DFT results

At the strained cells' stresses (r²SCAN) level, MgOHF (Pnma) shows a longitudinal modulus used as AMSET input of 142 GPa. At the strained cells' stresses (r²SCAN) level, CuCdAlTe3 (C2221) (temperature: 600, bands: hse06, carriers: electrons, doping: 19) shows a longitudinal modulus used as AMSET input of 78 GPa. According to strained cells' stresses (r²SCAN+rVV10), ordered Hg0.125Cd0.875Te (F-43m) has a longitudinal modulus used as AMSET input of 61 GPa. According to strained cells' stresses (r²SCAN+rVV10), AlSiCN (P3m1) has a longitudinal modulus used as AMSET input of 428 GPa. At the r2SCAN level, SnBeCu2Se4 (I-4) (temperature: 600, carriers: electrons, doping: 19) shows a longitudinal modulus used as AMSET input of 110 GPa. At the r2SCAN level, La2SrO4 (Fd-3m) (temperature: 900, carriers: electrons, doping: 19) shows a longitudinal modulus used as AMSET input of 138 GPa. According to strained cells' stresses (r²SCAN), Ga4CaO7 (C2/c) has a longitudinal modulus used as AMSET input of 163 GPa. At the strained cells' stresses (r²SCAN+rVV10) level, MgAg2GeTe4 (I-4) shows a longitudinal modulus used as AMSET input of 62 GPa. At the strained cells' stresses (r²SCAN+rVV10) level, ReTeSe (F-43m) shows a longitudinal modulus used as AMSET input of 156 GPa. At the strained cells' stresses (r²SCAN) level, Cd2GeSiP4 (I-4) shows a longitudinal modulus used as AMSET input of 133 GPa. According to strained cells' stresses (r²SCAN+rVV10), MoSe2 (R3m) has a longitudinal modulus used as AMSET input of 95 GPa. At the strained cells' stresses (r²SCAN) level, Sr5P8 (C2/m) shows a longitudinal modulus used as AMSET input of 94 GPa. According to strained cells' stresses (r²SCAN), GaCdCuS3 (Cm) has a longitudinal modulus used as AMSET input of 111 GPa. According to strained cells' stresses (r²SCAN+rVV10), Ga2MgTe4 (I-4) has a longitudinal modulus used as AMSET input of 55 GPa. According to strained cells' stresses (r²SCAN+U), Ni3Mg2O8 (C2/m) has a longitudinal modulus used as AMSET input of 244 GPa. At the strained cells' stresses (r²SCAN) level, TiGeO4 (Cmmm) shows a longitudinal modulus used as AMSET input of 419 GPa. At the strained cells' stresses (r²SCAN) level, wolframite-type WMgO4 (P2/c) shows a longitudinal modulus used as AMSET input of 239 GPa. According to strained cells' stresses (r²SCAN+rVV10), SnTe (Pnma) (temperature: 600, bands: hse06, carriers: electrons, doping: 19) has a longitudinal modulus used as AMSET input of 46 GPa. According to strained cells' stresses (r²SCAN+rVV10), Li2SiSe3 (Cc) has a longitudinal modulus used as AMSET input of 52 GPa. At the strained cells' stresses (r²SCAN+rVV10) level, HgBaO2 (R-3m) (temperature: 300, bands: hse06, carriers: electrons, doping: 19) shows a longitudinal modulus used as AMSET input of 67 GPa. According to strained cells' stresses (r²SCAN), zircon-type LuVO4 (I41/amd) has a longitudinal modulus used as AMSET input of 229 GPa. According to r2SCAN, Ga2SiS (I-42d) (temperature: 600, carriers: holes, doping: 19) has a longitudinal modulus used as AMSET input of 124 GPa. According to strained cells' stresses (r²SCAN+rVV10), ordered Mg0.75Zn0.25Te (P-43m) (temperature: 900, bands: hse06, carriers: holes, doping: 19) has a longitudinal modulus used as AMSET input of 62 GPa. At the strained cells' stresses (r²SCAN+rVV10) level, K3SbSe3 (P213) shows a longitudinal modulus used as AMSET input of 30 GPa.